Computed values

Mo2C (11-20) surface (R-3m), 5.9 Å thick film by HSE (remark: doubtful: it includes the strain energy of another functional's geometry) => surface energy 3.43 J/m²
La2ZnSi (010) surface (P21/m), 4.1 Å thick film by r²SCAN => surface energy 0.92 J/m²
Ca2LaY (110) surface (P4mm), 7.9 Å thick film by HSE12s+SOC (remark: doubtful: it includes the strain energy of another functional's geometry) => surface energy 0.62 J/m²
GeSiC (I41md), (110) surface, 4.7 Å film by rev-vdW-DF2 (remark: doubtful: it includes the strain energy of another functional's geometry) => surface energy 1.24 J/m²